Simulation summary

Formula  Case  Theory  Remark  Result
out-diffusion of N toward the ferromagnetic Co(0001) surface  subsurface (up to 2.15 Å deep) → surface, most stable site of each, for the weakest-bound N at 4.2 atoms/nm² (2/cell), others still adsorbed  BEEF-vdW on rescaled rev-vdW-DF2 geometries  not checked against measurements; a lower route may have been missed  overall energy barrier without zero-point correction 0.47 eV
Cl-covered Ge(001)-2×1  reaction P(SiH3)3(g) + Cl* → P(SiH3)2* + SiH3Cl(g) (exchange with a surface group; the two bonds swap partners) at a surface Ge atom, 2.56 nm² cell  HSE06-D3(BJ)//r²SCAN+rVV10  not checked against measurements; includes a rearrangement after desorption  overall kinetic barrier for reaction and desorption (largest cumulative climb between any state and a later one) 0.49 eV
YF$_{3}$ (010)  ligand transfer F* + TiCl4 → Cl* + TiFCl3, which hands Cl to a top Y atom (originally bonded to 8 F), A = 1.66 nm² per surface cell  RPBE//r²SCAN+rVV10  r2SCAN+rVV10 missed its lab check on barriers; a higher saddle may lie on the way; a lower path may exist; a more strongly bound state lies off this path; the saddle may be that of another motion  overall barrier height with desorption, max(E$_{j}$ − E$_{i}$) for state j after state i 0.76 eV
outward transport of fluorine atoms at the Mo$_{3}$Si (110) facet terminated by silicon  initial state: most stable site 2.15–4.3 Å deep, final state: most stable subsurface site down to 2.15 Å, moving atom: the most weakly adsorbed of 7 F per cell (10.3 nm⁻²), others remain adsorbed  RPBE on rescaled rev-vdW-DF2 geometries  not checked against measurements  overall energy barrier without zero-point correction 0.23 eV
F diffusion into the Si/Ti-terminated TiSi(210) surface  axes b < c < a, the most weakly bound atom of an adsorbed layer of 5.1 F atoms/nm² (5 per cell), with the others left on the surface, from its most stable site on the surface to that up to 2.15 Å deep  r²SCAN+rVV10 on rescaled rev-vdW-DF2 geometries  not checked against measurements  overall energy barrier without zero-point correction 2.18 eV
Ti(0001) with 3.4 I per nm² on its terrace  etch step *TiI + *I → TiI2(g) (the Ti is an adatom, and takes I from the terrace), 1.19 nm² cell  r²SCAN+rVV10  not checked against measurements; r2SCAN+rVV10's magnetism here may be an artefact; the open-shell product is less sure; the saddle may be that of another motion  overall barrier height with desorption, max(E$_{j}$ − E$_{i}$) for state j after state i 5.00 eV
amorphous InGaZnO$_{4}$ surface with an OH density of 6.9 nm⁻²  reaction O-H* + O-Sn(NMe2)3* → (O)2Sn(NMe2)2* + HNMe2 (later ligand exchange; following O-H* + Sn(NMe2)4 → O-Sn(NMe2)3* + HNMe2; the grafted Sn is bonded to two O of the surface), lateral cell area of 1.16 nm²  r²SCAN+rVV10  this method missed its lab check on barriers; one patch of a glass that a learned potential made; other bonds change too; the path ends above the lowest product, and the step's own rise may be far lower  overall kinetic barrier for reaction and desorption (largest cumulative climb between any state and a later one) 2.60 eV
outward diffusion of N at the Si-terminated C49-TiSi2(021) surface  axes a < c < b, the most weakly bound atom of an adsorbed layer of 4.9 N atoms/nm² (4 per cell), with the others left on the surface, from its most stable site up to 2.37 Å deep to that on the surface  BEEF-vdW on rescaled rev-vdW-DF2 geometries  not checked against measurements; the real surface would probably be partly covered by its own adatoms  overall energy barrier without zero-point correction 0.67 eV